Computed values

We ran DFT-r2SCAN on BaTiNb$_{2}$O$_{8}$ (space group P$\bar{3}$m1) (uniaxial [11$\bar{2}$0] strain of +3%, laterally clamped) (remark: without LO-TO splitting) and found that its highest-frequency Γ mode without LO–TO splitting is 932 cm-1.

We ran PET-OMat-S (machine-learned potential) on ordered HgSi$_{0.25}$Ge$_{0.75}$Te (space group P3m1) (-2.25% equibiaxial strain in (0001)) (remark: without LO-TO splitting) and found that its highest-frequency Γ mode without LO–TO splitting is 235 cm-1.

When TaSi (space group Cmcm) is calculated with DFT-PBEsol (remark: without LO-TO splitting), the highest-frequency Γ mode without LO–TO splitting is 464 cm-1.

We ran DFT-PBEsol on sodium yttrium fluoride (space group P4/mmm) (remark: without LO-TO splitting) and found that its highest-frequency Γ mode without LO–TO splitting is 414 cm-1.